Simulation summary

- ZnCu2PdTi (P21/m): r²SCAN density of states at the Fermi level 0.51 per eV per atom
- Ca5Zn4Sn (P4/mmm): r²SCAN density of states at the Fermi level 0.58 per eV per atom
- CoP (Cmc21): r²SCAN density of states at the Fermi level 0.41 per eV per atom
- Sn5PdLa (P4/mmm): r²SCAN density of states at the Fermi level 0.53 per eV per atom